Simulation summary

a-InGaZnO4 at a low density of 4.75 g/cm³, In atom (bonded to 4 O; 2.56 Å from the defect) at interstitial H (charge -1; as a hydroxyl; nearest metals Zn at 2.3 Å, In at 2.6 Å, In at 2.7 Å, In at 2.8 Å and Ga at 2.9 Å) by HSE06 on r²SCAN geometries (remark: such values missed their lab check, which had only other elements; a learned potential made the glass; metals trap two of the electrons, and in HSE06 such forms are almost never as stable as charge +1; includes a lasting rearrangement of the glass; the sign means little, as η is near 1) → C_Q (e²qQ/h) of ¹¹⁵In -328 MHz